Computed values

## Cd3Zn2S3Se2 (Imm2), neutral Li interstitial, 30-atom cell, from the pure elements
LDA results
remark: doubtful: it includes the strain energy of another functional's geometry
formation energy: -0.3 eV

## W$_6$PCl$_{17}$ (Imm2), neutral chlorine monovacancy (site 2 of 8), 24 atoms per supercell, pure elements as reference
r2SCAN+D3(BJ) results
formation energy: 3.1 eV

## HfTaW2Si2 (Fmm2), neutral Ta-on-W antisite, 36-atom cell, from the pure elements
r2SCAN+SOC results
remark: doubtful: it includes the strain energy of another functional's geometry
formation energy: -0.8 eV

## GeSi11 (C222), neutral Si vacancy (site 3 of 5), 24-atom cell, Ge-rich
vdW-DF-cx results
remark: doubtful: it includes the strain energy of another functional's geometry
formation energy: 3.3 eV